Relaxed structures from a DFT study of Ga on Mg's site next to a vacancy of Mg in MgO (Fm-3m)

They can include metastable forms, forms that only their symmetry keeps from distorting, and reference structures, such as a clean host or a free molecule. Many lattices were held, and may come from another functional. Learned potentials proposed many of the starting structures, and made any amorphous part.

A supercell with the defect (1 Ga, 78 Mg and 80 O atoms, net moment 1 μB), relaxed in HSE06:
159
Lattice="4.2038 8.4076 -8.4076 8.4076 8.4076 4.2038 8.4076 -8.4076 4.2038" pbc="T T T"
Mg 4.138 6.292 -6.341
O 6.313 6.31 -6.301
Mg 8.408 6.304 -6.303
Mg 6.31 8.399 -6.306
O 8.409 2.11 -4.205
Mg 10.51 2.139 -4.204
O 2.1 4.189 -4.187
Mg 4.193 4.208 -4.213
O 6.301 4.202 -4.208
Mg 8.401 4.209 -4.207
O 10.52 4.208 -4.202
O 4.21 6.314 -4.199
Mg 6.294 6.303 -4.215
O 8.407 6.305 -4.205
Mg 10.507 6.308 -4.204
O 12.619 6.307 -4.196
O 6.29 8.407 -4.215
Mg 8.403 8.402 -4.207
O 10.51 8.397 -4.204
O 8.39 10.484 -4.207
Mg 10.515 10.484 -4.204
O 10.494 12.485 -4.204
Mg 12.538 12.66 -4.202
O 12.606 0.001 -2.174
Mg 10.504 12.667 -2.159
Mg 10.496 -0.055 -2.13
O 8.42 -0.005 -2.118
O 2.098 2.092 -2.098
Mg 4.206 2.101 -2.106
O 6.31 2.092 -2.111
Mg 8.416 2.107 -2.097
O 10.514 2.114 -2.094
Mg 12.605 2.108 -2.099
O 14.71 2.1 -2.102
O 4.203 4.198 -2.105
Mg 6.304 4.199 -2.107
O 8.407 4.206 -2.105
Mg 10.502 4.207 -2.094
O 12.615 4.205 -2.104
Mg 14.728 4.204 -2.098
O 16.813 4.206 -2.099
O 6.305 6.307 -2.111
Mg 8.405 6.304 -2.106
O 10.508 6.305 -2.102
Mg 12.596 6.308 -2.109
O 14.734 6.304 -2.075
O 8.403 8.404 -2.107
Mg 10.505 8.406 -2.099
O 12.615 8.399 -2.093
Mg 14.725 8.407 -2.098
O 16.826 8.403 -2.085
Mg 8.416 10.507 -2.102
O 10.507 10.49 -2.089
Mg 12.602 10.516 -2.111
O 14.716 10.507 -2.096
O 12.605 12.621 -2.113
Mg 14.703 12.62 -2.11
Mg 6.314 -2.103 0.001
O 8.394 -2.102 0.023
Mg 10.513 -2.106 0.027
O 2.05 0.014 0
Mg 4.224 0.004 -0.003
O 6.313 -0.006 -0.01
Mg 8.417 0.004 0.007
O 10.518 0.015 0.01
Mg 12.602 -0.006 0.015
Mg 2.106 2.101 0.001
O 4.199 2.092 -0.004
Mg 6.311 2.109 0.006
O 8.408 2.102 0.001
Mg 10.503 2.099 0
O 12.616 2.099 -0.007
Mg 14.716 2.098 -0.002
Mg 4.215 4.199 -0.003
O 6.303 4.19 -0.017
Mg 8.394 4.209 0.009
O 10.504 4.204 0.005
Mg 12.593 4.192 0.003
O 14.728 4.227 -0.002
Mg 16.873 4.159 0
Mg 6.308 6.302 -0.028
O 8.413 6.314 -0.005
Mg 10.488 6.304 0.012
O 12.585 6.305 -0.002
Mg 14.591 6.299 -0.002
O 16.818 6.308 -0.001
Ga 20.943 8.334 0.001
Mg 8.396 8.401 -0.015
O 10.494 8.407 0.012
Mg 12.594 8.418 -0.002
O 14.737 8.375 0
Mg 16.876 8.441 0
O 18.988 8.532 0.001
Mg 10.507 10.517 -0.007
O 12.617 10.501 -0.002
Mg 14.717 10.513 -0.005
O 6.291 6.311 1.972
O 4.206 -4.2 2.1
Mg 6.307 -4.201 2.096
O 8.408 -4.209 2.116
Mg 10.513 -4.211 2.103
O 6.305 -2.102 2.105
Mg 8.408 -2.1 2.106
O 10.507 -2.102 2.108
Mg 12.612 -2.104 2.099
O 4.2 -0.005 2.089
Mg 6.311 -0.001 2.099
O 8.411 -0.001 2.106
Mg 10.509 0.008 2.108
O 12.612 0.006 2.104
Mg 14.711 0.004 2.097
Mg 4.215 2.099 2.1
O 6.303 2.084 2.089
Mg 8.397 2.111 2.113
O 10.509 2.109 2.105
Mg 12.61 2.106 2.105
O 14.714 2.107 2.096
O 8.399 4.215 2.116
Mg 10.494 4.211 2.112
O 12.616 4.208 2.097
Mg 14.727 4.204 2.098
O 16.815 4.206 2.098
Mg 8.339 6.292 2.141
O 10.513 6.311 2.099
Mg 12.596 6.303 2.107
O 14.735 6.306 2.072
Mg 16.878 6.3 2.144
Mg 10.51 8.401 2.102
O 12.612 8.402 2.102
Mg 14.731 8.405 2.096
Mg 6.299 4.26 2.16
O 18.905 6.311 2.232
O 8.399 8.407 2.176
O 8.42 -6.359 4.206
Mg 8.415 -4.189 4.206
O 10.506 -4.208 4.208
Mg 10.518 -2.1 4.202
O 12.597 -2.102 4.182
Mg 8.414 0.002 4.207
O 10.517 -0.002 4.213
Mg 12.618 0.004 4.201
O 14.718 0.014 4.195
O 8.416 2.089 4.207
Mg 10.499 2.113 4.207
O 12.61 2.104 4.205
Mg 14.714 2.099 4.207
O 16.812 2.092 4.212
O 10.508 4.208 4.205
Mg 12.612 4.201 4.202
O 14.716 4.209 4.199
Mg 16.825 4.201 4.205
Mg 10.53 6.298 4.206
O 12.618 6.314 4.197
O 8.523 6.395 4.206
Mg 12.672 -2.107 6.262
Mg 14.699 -0.055 6.334
Mg 12.618 2.108 6.301
O 14.716 2.113 6.299
Mg 16.808 2.107 6.303
